{"compound": "isolated phosphorus adatom on an unsupported 2H-WSe2 monolayer", "method": "HSE", "remark": "the same atoms are lower as another defect; not checked against measurements", "formation energy when neutral (from black P) [eV]": 3.26}
{"compound": "As_S defect in a free-standing 2H-MoS2 monolayer", "method": "HSE", "remark": "a lower bound, as the guest's own compounds aren't counted; not checked against measurements", "ΔHf(q = 0), Mo-rich, As referenced to its elemental solid [eV]": 0.78, "ΔHf(q = 0), S-rich, As referenced to its elemental solid [eV]": 2.24}
{"compound": "Au_Se defect in a free-standing 2H-MoSe2 monolayer", "method": "rev-vdW-DF2", "remark": "not checked against measurements", "formation energy when neutral (from fcc Au and solid Se) [eV]": 2.96}
{"compound": "S_W in free-standing monolayer 2H-WS2 under 2% biaxial compressive strain", "method": "r²SCAN+rVV10", "remark": "not checked against measurements", "formation energy when neutral (from α-S and bcc W) [eV]": 6.80, "E_f (q = 0, W-rich) [eV]": 8.06, "E_f (q = 0, S-rich) [eV]": 4.30}
{"compound": "isolated sodium adatom on an unsupported 2H-MoTe2 monolayer", "method": "rev-vdW-DF2", "remark": "not checked against measurements", "formation energy of the neutral defect relative to bulk bcc Na [eV]": 0.08}
{"compound": "isolated O adatom on an unsupported InSe monolayer", "method": "HSE", "remark": "the same atoms are lower as another defect; not checked against measurements", "uncharged-defect formation energy (μ from O2 gas) [eV]": 0.11}
{"compound": "freestanding monolayer h-BN with W substituted at the N site", "method": "rev-vdW-DF2", "remark": "depends on the cell's size; a lower bound, as the guest's own compounds aren't counted; not checked against measurements", "formation energy at q = 0 under boron-rich conditions with body-centered cubic tungsten as the W source [eV]": 8.80, "formation energy at q = 0 under nitrogen-rich conditions with body-centered cubic tungsten as the W source [eV]": 11.35}
{"compound": "an adatom of Bi on free-standing monolayer 1T-SnSe2", "method": "rev-vdW-DF2", "remark": "depends on the cell's size; not checked against measurements", "neutral defect formation energy relative to bulk Bi [eV]": 0.29}
{"compound": "Sb adatom on freestanding monolayer 1T-HfS2", "method": "HSE", "remark": "not checked against measurements", "neutral defect formation energy relative to bulk Sb [eV]": 2.23}
{"compound": "Au substitutional at the Pt site of freestanding single-layer 1T-PtSe2", "method": "HSE", "remark": "a hybrid suits the metal reservoir poorly; not checked against measurements", "formation energy when neutral (from fcc Au and fcc Pt) [eV]": 2.36}
{"compound": "O_N in free-standing monolayer β-ZrNCl", "method": "r²SCAN+rVV10", "remark": "depends on the cell's size; not checked against measurements", "formation energy when neutral (from O2 gas and N2 gas) [eV]": -2.36}
{"compound": "Al on Sn's site in free-standing monolayer 1T-SnS2", "method": "HSE", "remark": "not checked against measurements", "formation energy when neutral (from fcc Al and α-Sn) [eV]": -0.27}